{"compound": "gaseous ZrCl2⁻", "system": "doublet, anion of: zirconium dichloride", "method": "ωB97X-D3(BJ)", "Hirshfeld charge on the Zr atom [e]": -0.25, "Hirshfeld charge on each Cl atom [e]": -0.38, "Hirshfeld spin population on the Zr atom": 0.99, "Hirshfeld spin population on each Cl atom": 0.01}